Simulation summary

1. cyclo[CH(SiCl3)CHCHCHCH](ads) → C5H5(ads) + SiCl3(ads) over Si-terminated NiSi2 (111): harmonic transition-state theory on RPBE//rev-vdW-DF2 log10 of the forward rate coefficient in s⁻¹ at 200 °C -2.9, log10 of the forward rate coefficient in s⁻¹ at 300 °C 0.0, log10 of the forward rate coefficient in s⁻¹ at 400 °C 2.1, lg(k_rev/s⁻¹) at 300 °C, site-normalised, unit coverages -2.9, base-10 logarithm of the reactive sticking coefficient at 300 °C -18.0
2. bond scission of adsorbed CHCHCHCHCC that gives CCHCHCHCC* and H* on copper (111): harmonic transition-state theory on optB88-vdW//rev-vdW-DF2 (remark: the same calculation in rev-vdW-DF2 missed its lab check on barriers) log10 of the forward rate coefficient in s⁻¹ at 200 °C 4.9, log10 of the forward rate coefficient in s⁻¹ at 300 °C 6.3, log10 of the forward rate coefficient in s⁻¹ at 400 °C 7.3, lg(k_rev/s⁻¹) at 300 °C, site-normalised, unit coverages 7.1